the gas-phase dissociative electron attachment e⁻ + GeCl2(OH2) → GeCl(OH2) + Cl⁻
functional: CCSD(T)//ωB97X-D3(BJ)
remark: not checked against measurements
thermochemical threshold energy at 0 K: 0.62 eV

NiSi(010) surface step CH2NH(ad) → CHNH(ad) + H(ad) (Ni/Si-terminated, cell edges b < a < c)
functional: optB88-vdW//rev-vdW-DF2
remark: the same calculation in rev-vdW-DF2 missed its lab check
activation barrier from the adsorbed reactant: 1.07 eV
energy of the transition state relative to the gas-phase reactant: -1.36 eV

interstitial F in amorphous In-Ga-Zn oxide (In:Ga:Zn = 3:1:1), at a site where it rests at charge -1 as a fluoride ion, with F bonded to Ga at 2.13 Å, In at 2.13 Å, Fermi level at the conduction band minimum, against ½F2
functional: HISS
remark: a learned potential made the glass; not checked against measurements; one site in one model
formation energy (charge -1): -3.07 eV

amorphous InGaZnO4 cooled from the melt at 270 K/ps, O atom (bonded to 2 In and 2 Ga; 3.72 Å from the defect) at interstitial H (charge -1; as a hydroxyl; nearest metals Ga at 2.5 Å, Zn at 2.6 Å, Zn at 2.7 Å, In at 2.7 Å and Zn at 2.8 Å)
functional: HSE06 on r2SCAN geometries
remark: such values missed their lab check; a learned potential made the glass; it may ionize in a larger cell; metals trap two of the electrons, and in HSE06 such forms are almost never as stable as charge +1; includes a lasting rearrangement of the glass
quadrupole coupling C_Q of ¹⁷O: 4.42 MHz

step in which adsorbed CH3CHCH2 and adsorbed O react to give adsorbed CH2CHCH2 and adsorbed OH on Cu(111)
functional: harmonic transition-state theory on rev-vdW-DF2
remark: this method missed its lab check on barriers
log10 of the backward rate constant in s⁻¹ (300 °C, per site at unit coverages): 7.7

interstitial Ni inside the layer in free-standing monolayer 2H-WS2
functional: HSE06
remark: the same atoms are lower as another defect; such values missed their lab check
transition level above valence band (+1/0): 0.28 eV
transition level below conduction band (+1/0): 2.08 eV
transition level relative to the vacuum level (+1/0): -5.83 eV

product complex of the gas-phase silylation InCp + SiH4 → In(SiH3) + CpH, singlet state
functional: ωB97X-D3(BJ)
entropy at 298 K and 1 bar relative to the separated reactants: -105.4 J/(mol K)
total Hirshfeld charge on the first reactant's atoms: 0.21 e

non-crystalline In–Ga–Zn oxide with [In]:[Ga]:[Zn] = 2:1:2, O atom (bonded to 2 Ga and 1 Zn; 3.81 Å from the defect) at interstitial H (charge -1; as a hydroxyl; nearest metals Zn at 2.3 Å, In at 2.5 Å, Zn at 2.5 Å, In at 2.6 Å and Ga at 2.7 Å)
functional: r²SCAN
remark: such values missed their lab check; a learned potential made the glass; it may ionize in a larger cell; metals trap two of the electrons, and in HSE06 such forms are almost never as stable as charge +1; includes a lasting rearrangement of the glass
quadrupole coupling C_Q of ¹⁷O: 4.26 MHz
field-gradient asymmetry η: 0.86

non-crystalline Al2O3 with 7.2 surface OH groups per square nanometer, reaction OH* + HCOOH → O2CH* + H2O, 1.11 nm² periodic slab, gas held at 10 Pa
functional: transition-state theory on r2SCAN+rVV10
remark: this method missed its lab check on sticking probabilities; includes a surface proton's move; one patch of a glass that a learned potential made; other bonds change too; the slab has a lower form; with estimated vibrations
log10 of the net rate per site in s⁻¹, ignoring competing reactions (150 °C): 3.4
log10 of the net rate per site in s⁻¹, ignoring competing reactions (250 °C): 4.4
log10 of the net rate per site in s⁻¹, ignoring competing reactions (350 °C): 4.2
log10 of the net rate per site in s⁻¹, ignoring competing reactions (450 °C): 4.1

gas-phase reaction Ru(chd)(CO)2 + Si(NH2)4 → RuH(NHSi(NH2)3)(chd)(CO)2, second reactant: a molecular model of an amino group; surface modeled: silicon nitride; chd: 1,3-cyclohexadiene
functional: PBE0-D3(BJ)//ωB97X-D3(BJ)
remark: not checked against measurements; a species has a lower, rearranged form; the path may end in a higher isomer of the product
reaction enthalpy at 298 K: 30.4 kJ/mol

Si atom adsorbed on the Nb/Si-terminated (11-20) surface of C40 NbSi2, unreconstructed, termination with the lowest surface energy
functional: RPBE
remark: not checked against measurements; this ideal face wouldn't be stable in equilibrium
effective formation energy (against the bulk, stoichiometric crystal at 300 °C): -0.35 eV

gas-phase reaction Si(CH3)3(N(CH3)2) + cyclo[NHSiH2NHSiH2] → Si(CH3)3(cyclo[NSiH2NHSiH2]) + HN(CH3)2, second reactant: a molecular model of a silazane ring of two Si; surface modeled: silicon nitride
functional: ωB97M-V//ωB97X-D3(BJ)
remark: not checked against measurements; a structure keeps a stray imaginary mode
activation enthalpy at 298 K (from separated reactants, singlet path): 107.4 kJ/mol